| compound | space group | system | functional | remark | result |
|---|---|---|---|---|---|
| tetragonal ordered Ta0.4Nb0.6 | I4/mmm, no. 139 | - | PET-OMat-S (machine-learned potential) | without LO-TO splitting | highest Γ-point phonon frequency 189 1/cm |
| orthorhombic Zr3Ni4Ge2Si2 | Immm, no. 71 | +2% biaxial strain in the (010) plane | HISS | - | near-Fermi-level density of states (DOS, window half-width ≈ 0.4 eV) 0.259 states/eV per atom; strain energy E_s 12.54 meV atom⁻¹; average in-plane stress (tensile positive) 6.638 GPa |
| tetragonal NpSbTe | P4/nmm, no. 129 | - | HSE03 | - | maximum site-projected spin moment 3.853 μ_B |
| trigonal Mn2Rh3Ge | P-3m1, no. 164 | at 6 GPa | r2SCAN+SOC | - | near-Fermi-level density of states (DOS, window half-width ≈ 0.2 eV) 0.245 states/eV per atom; maximum site-projected spin moment 3.852 μ_B; largest single-atom μ_orb (magnitude) 0.013 μ_B |
| LaSH | P-6m2 | on the lattice of YSH | PBEsol+SOC | - | calculated smallest direct gap 1.935 eV |
| orthorhombic CCl2F2 | Fdd2, no. 43 | at 2 GPa | SevenNet-l3i5+D3(BJ) (machine-learned potential) | doubtful: it relaxed to a cell whose proportions differ from the given one's by over 8% | volume 17 Å³/atom |
| tetragonal TaTi5Pt2 | P-4m2, no. 115 | - | HSE06 hybrid DFT | - | compression modulus 188 GPa |
| hexagonal CmCl3 | P6_3/m, no. 176 | - | r2SCAN meta-GGA | without LO-TO splitting | highest Γ-point phonon frequency 262 1/cm |
| rhombohedral Zr2Ru3Ni | R-3m, no. 166 | - | r2SCAN meta-GGA | - | volume 16 Å³/atom |
| rhombohedral MnCo4In3 | R-3m, no. 166 | +1% biaxial strain in the (0001) plane | PBEsol+DMFT | - | largest local d moment surviving at long times in the paramagnet 3.618 μ_B; maximum short-time (τ = 0) d-shell moment 3.763 μ_B |
| Ti6PdPt | Pm-3 | - | revTPSS | - | volume 16 Å³/atom |
| monoclinic C8H8BrNO2 | P2_1, no. 4 | +4.5% shear strain between [100] and [010] | DFT-LDA | - | calculated smallest direct gap 2.533 eV |